DFT results

compound & system & theory & remark & thermodynamic charge-state transition energy (+2/+1) measured from the valence band top of 4H-SiC [eV] & thermodynamic charge-state transition energy (+1/0) measured from the valence band top of 4H-SiC [eV] \\
\hline
interstitial C near the interface of SiO2 on 4H-SiC(1-100) & 0.9 Å into the 4H-SiC from interface 1, bonded to 3 C at charge +2, bonded to 3 C + 1 Si at charge -4 & r2SCAN & one site in one model; includes a wider rearrangement of the stack; the defect moves or rebonds away from this site; the same calculation in HSE06 missed its lab check & 0.04 & 1.23 \\